First-principles data

* ReWLa2N6 in R-3, #148, V_N^0, N-rich regime: r2SCAN defect formation enthalpy ΔHf -0.33 eV
* SnCaBa in Pnma, #62: r2SCAN enthalpy of formation -0.83 eV atom⁻¹
* TaMgLaCaO6 in Pc, #7: HSE06 V/N 12.3 Å3/atom
* KH2N3O9 in P1, #1: r2SCAN+rVV10 theoretical E_gap 3.27 eV
* ZrMgN2 in R-3m, #166: HSE06 theoretical minimum direct energy gap 3.18 eV, theoretical E_gap with SO coupling 2.02 eV
* Sn3Li2O7 in Pnma, #62: HSE06 theoretical minimum direct energy gap 3.88 eV
* Zn12Mg4LaKN12 in P312, #149: r2SCANh calculated density 5.81 g cm⁻³
* TaBiCa2O6 (01-12) in R3, #146: r2SCAN surface energy γ 0.83 J/m2
* ZrCuCsS3 (010) in Cmcm, #63: r2SCAN surface energy γ 0.29 J/m2
* IrLa2O4 in I4/mmm, #139: r2SCAN V/N 14.9 Å3/atom
* Hg2Mn3O8 in C2/m, (100) surface, on: cation: r2SCAN+U (remark: with the H2O split) energy of adsorption of H2O at a metal or metalloid ion site -1.18 eV, H2O adsorption energy minus NH3 adsorption energy on a metal/metalloid cation 0.20 eV
* Tl2GeO3 in Cmc21, (310) surface: r2SCAN surface energy γ 0.11 J/m2
* Sc2Ba2O5 in Pbam, #55: HSE06 theoretical minimum direct energy gap 4.32 eV, theoretical E_gap with SO coupling 4.17 eV
* pyrochlore Ta2Pb2O7 (110) in Fd-3m, #227: r2SCAN+rVV10 (remark: perhaps lowered by a distortion) surface energy γ 1.06 J/m2
* NbCo6Te3 in P63/m, #176: r2SCAN calculated density 7.92 g cm⁻³, formation energy ΔEcp relative to the most competing phases 264 meV atom⁻¹, cohesive energy per atom 4.11 eV atom⁻¹, N(EF) 0.23 per eV per atom
* GaIn4As5 in I-4m2, #119: r2SCAN+rVV10 V/N 27.0 Å3/atom